compound  symmetry  case  theory  remark  result
gaseous C7F8⁻  -  doublet, anion of: octafluorotoluene  ωB97X-D3(BJ)  -  zero-point energy 1.676 eV
isolated system of one neutral hydrogen atom and one neutral gallium atom  -  lowest electronic state found, relative to the separate atoms  scalar-relativistic CCSD(T)  not checked against measurements  interaction energy (1.2 Å apart) -0.889 eV; interaction energy (1.3 Å apart) -1.911 eV
gas-phase reaction TiBr4 + H2O2 → Ti(OOH)Br3 + HBr  -  -  r2SCAN-D4//ωB97X-D3(BJ)  the same calculation in ωB97M-V missed its lab check on transition metals' reaction enthalpies  reaction enthalpy at 298 K -16.7 kJ/mol
Ti self-diffusion in bulk hcp Ti  -  -  r2SCAN  this method missed its lab check; not relaxed in its magnetic state  migration barrier of the Ti vacancy 0.56 eV
reaction cyclo[CH2CHCHCHCHCH]* → C6H6* + H* on Si-terminated C54-TiSi2(111)  -  -  rev-vdW-DF2  -  C-H distance in the transition state (breaking bond) 1.42 Å; magnitude of the transition state's imaginary frequency (rigid slab) 926 cm-1; net Bader charge on the adsorbate in the transition state -0.23 e; zero-point correction to the forward barrier -0.18 eV
freestanding (101)-oriented nonpolar Pbcn HfO2 thin film with a thickness of 7 cation layers  -  indexed on a 4.9 × 5.7 × 5.2 Å cell, bare  r2SCAN+rVV10  not checked against measurements  effective coordination number in cation layer 1 (counted from the face with the higher vacuum level) 4.9; effective coordination number in cation layer 2 (counted from the face with the higher vacuum level) 5.4; effective coordination number in cation layer 3 (counted from the face with the higher vacuum level) 5.8; effective coordination number in cation layer 4 (counted from the face with the higher vacuum level) 5.9; effective coordination number in cation layer 5 (counted from the face with the higher vacuum level) 5.8; effective coordination number in cation layer 6 (counted from the face with the higher vacuum level) 5.5
aqueous-phase Ge–H bond cleavage by H2O in a Ge(GeH3)2(OH)–H cluster representing germanium  -  3 further explicit waters, in pure water, an alternative to the lowest path found, associative path  ωB97M-V/C-PCM//B3LYP-D4  this method missed its lab check; ωB97M-V's barriers for Ge and SiGe are far above those from measured etch rates  Gibbs energy barrier at 25 °C (largest rise from the reactants or any minimum reached first) 171.8 kJ/mol
the aqueous conversion of [Cd(HPO4)(H2O)5] (distorted octahedral, singlet, ligand bound by 1 phosphoryl O, protonated at phosphoryl O) to [Cd(HPO4)(H2O)4] (trigonal bipyramidal, singlet, ligand bound by 1 phosphoryl O, protonated at phosphoryl O)  -  balanced by liquid water; ligand, in any protonation state: phosphate  ωB97M-V/SMD//B3LYP-D4 with no outer waters  not checked against measurements  standard Gibbs energy change at 25 °C -3.9 kJ/mol
an isolated pair of neutral Rh and La atoms  -  lowest electronic state found, head-on collision, by centre-of-mass energy  scalar-relativistic r2SCAN  not checked against measurements  distance of closest approach (at 300 eV) 0.966 Å; distance of closest approach (at 1000 eV) 0.718 Å; distance of closest approach (at 3000 eV) 0.521 Å
glassy Si4O5N2  -  reaction Si-O + NH3 → Si-NH2 + H-O of one molecule with one Si-O bond, lowest found in a search over such bonds  r2SCAN on r2SCAN+rVV10 geometries  the same calculation in r2SCAN+rVV10 missed its lab check on reaction energies; a learned potential made the glass  reaction energy (from the free gas and the empty glass, negative if favourable) -0.38 eV
tetragonal Au2Be  I4/mmm  -  PBEsol + Boltzmann transport with electron-phonon scattering  the same calculation in r2SCAN missed its lab check  phonon-limited resistivity at 295 K (along a) 6.72 μΩ cm; phonon-limited resistivity at 295 K (along c) 6.87 μΩ cm; phonon-limited resistivity at 295 K (from the conductivity's mean over directions) 6.77 μΩ cm; electron mean free path at 295 K, as ρλ over the phonon-limited resistivity 12.7 nm
anatase TiO2(001) ALD starting surface with 4.7 terminal hydroxyls (OH) per nm²  -  reaction O-H* + SiMe3(NMe2) → O-SiMe3* + HNMe2 (first ligand exchange), 1.28 nm² cell  rev-vdW-DF2//r2SCAN+rVV10  not checked against measurements  reaction energy (from the separated reactants to the separated products) -0.97 eV; reaction energy (from the separated reactants to the adsorbed products, before desorption) -1.33 eV; desorption energy of the gaseous product 0.36 eV
amorphous phase of In-Ga-Zn-O with 1:4:1 cation stoichiometry  -  Ga atom (with a share of the trapped electrons; neighbours O at 1.86, 1.88 and 1.90 Å; nearest metal Ga at 2.52 Å; 1.61 Å from the defect) at an O vacancy (charge 0; the missing O was bonded to 3 Ga; nearest metals Ga at 1.6 Å, Ga at 1.7 Å, Ga at 2.4 Å, Ga at 2.8 Å and Ga at 3.2 Å)  HSE06 on r2SCAN geometries  such values missed their lab check; a learned potential made the glass  quadrupole coupling C_Q of ⁷¹Ga 16.2 MHz; field-gradient asymmetry η 0.45
Mo(CH2CHCH2)2* + O* → Mo(CH2CHCH2)* + CH2CH(CH2)O* step on the (110) surface of Mo  -  -  RPBE//rev-vdW-DF2  only an estimate, as no saddle converged  activation barrier from the separately adsorbed reactants 2.60 eV
a-SiOCN containing 11 at.% H (Si40O40N18C10H14 cell)  -  reaction Si-N + HCl → Si-Cl + H-N of one molecule with one Si-N bond, at one 1.72 Å bond picked for a low transition state, with the attacked Si bonded to 1 O and 3 N, and the leaving N to 1 H and 2 Si at angles of 116° and 116° to the bond  transition-state theory on r2SCAN+rVV10  not checked against measurements; the glass is a bond-switching model; the highest of 2 saddles; the attacked bond doesn't fully break; no tunnelling or back reaction  log10 of the prefactor in s⁻¹ (including the zero-point term, 25 °C) 13.0; log10 of the rate constant in s⁻¹ (once the molecule is beside the bond, 400 °C) 12.5; log10 of the rate per bond in s⁻¹ (in equilibrium with the gas at 1 bar, 400 °C) 9.8; log10 of the prefactor in s⁻¹ (including the zero-point term, 400 °C) 13.0; log10 of the rate constant in s⁻¹ (once the molecule is beside the bond, 900 °C) 12.7; log10 of the rate per bond in s⁻¹ (in equilibrium with the gas at 1 bar, 900 °C) 8.6
non-crystalline In2O3  -  In atom (with a share of the trapped electrons; neighbours O at 2.15, 2.23, 2.24, 2.36 and 2.36 Å; nearest metal In at 2.85 Å; 3.03 Å from the defect) at interstitial H (charge -1; as a hydroxyl; nearest metals In at 2.2 Å, In at 2.4 Å, In at 2.5 Å, In at 3.0 Å and In at 3.4 Å)  HSE06 on r2SCAN geometries  such values missed their lab check, which had only other elements; a learned potential made the glass; it may ionize in a larger cell; metals trap two of the electrons, and in HSE06 such forms are almost never as stable as charge +1  quadrupole coupling C_Q of ¹¹⁵In -64 MHz; field-gradient asymmetry η 0.75